Formula	Space group	Functional	Remark	E_form [eV per atom]
Mg2Sc3TiC2Sn2	Fmmm	SevenNet-0 (machine-learned potential)	-	-0.61
SnGe3C2	P3m1	OFR2	-	0.58
BeCd2Hg2Se5	I-4m2	DFT-LDA	-	-0.40
AgLaSn	I4/mmm	AM05	doubtful: it includes the strain energy of another functional's geometry	-0.51
Ag4Al	Cmmm	GAM	-	0.21
HfTiGe4	Amm2	DFT (PBEsol)	-	-0.53
ScInW2N6	Pm	DFT-LDA	doubtful: it includes the strain energy of another functional's geometry	-0.80
SrAg2Zn2	I4/mmm	r2SCAN+rVV10	doubtful: it includes the strain energy of another functional's geometry	-0.19
Sc2TiN	Immm	PET-OMAD-S (machine-learned potential)	-	-1.04
Al4N3P	P-43m	vdW-DF-cx	-	-1.14
C2Si3Ge5	R3m	AM05	doubtful: it includes the strain energy of another functional's geometry	0.48
Pb3S2Se	C2/c	DFT-LDA	-	-0.60